ωB97M-V/C-PCM//B3LYP-D4 run on Si–N bond cleavage in the silicon nitride cluster model Si(NH2)3-NHSiH3 by HF with H3PO4 in aqueous solution, 3 additional explicit water molecules, 1 M preassociated etchant, associative pathway (remark: this method missed its lab check; probably overstates the barrier, as another protonated group would leave first; a deeper minimum may come first, from which it would be higher; ωB97M-V's Si-N barriers are far below those from measured etch rates) finished: overall free-energy barrier ΔG‡ (25 °C, largest climb from the reactants or any earlier minimum) = 66.1 kJ/mol, per-bond log10 TST rate (rate in s⁻¹) for 1 M preassociated etchant at T = 25 °C = 1.2
HSE06 on r2SCAN geometries run on a-GaZnO (Ga:Zn = 2:1), O atom (bonded to 2 Ga and 1 Zn; 3.19 Å from the defect) at an O vacancy (charge 0; the missing O was bonded to 3 Ga; nearest metals Ga at 1.4 Å, Ga at 1.5 Å, Ga at 2.8 Å, Ga at 3.4 Å and Ga at 3.6 Å) (remark: such values missed their lab check; a learned potential made the glass; includes a lasting rearrangement of the glass; the sign means little, as η is near 1) finished: C_Q (e²qQ/h) of ¹⁷O = -5.37 MHz
BEEF-vdW on rev-vdW-DF2 geometries run on β-Mo2N, clean (001) surface, ordered monolayer of the amine C8H19N (R-NH2 → RNH2*, R = octyl) (remark: this kind of calculation missed its lab check; r2SCAN+rVV10's magnetism here may be an artefact) finished: grafting density that minimizes the energy per molecule (candidates 3.69 and 5.54) = 3.69 molecules/nm²
r2SCAN on r2SCAN+rVV10 geometries run on clean α-Al2O3(0001), W atom (in F4W; bonded to 4 F, and to 3 O of the surface) of the adsorbed product of the step WF5* → WF4* + F* (earlier: WF6 dissociates at its bond to F), adsorbate coverage of 0.73 per nm² (remark: the product may have lower forms; less sure, as electrons probably drifted into a level that the hole pulls down) finished: atoms-in-molecules (AIM) charge on W with the core vacancy present and its charge counted = 2.93 e, Bader electrons gained by the adsorbate upon core-hole creation (overestimates the charge transfer) = 0.85